[LAK on r2SCAN geometries] low-density a-InGaZnO4 (ρ = 5.24 g/cm³), O atom (of those within 4 Å) whose 1s level changes most at an O vacancy holding one H (charge -1; with two electrons trapped on metals) (remark: such values missed their lab check; a learned potential made the glass; some sites may ionize in a larger cell; some sites include a lasting rearrangement of the glass; most sites are probably less stable than at charge +1): ¹⁷O C_Q magnitude (mean of the 3 sites with 1 In and 2 Ga neighbors) = 3.99 MHz, size of the quadrupole coupling C_Q of ¹⁷O (mean over the 4 sites where it's bonded to 1 In, 1 Ga and 1 Zn) = 4.35 MHz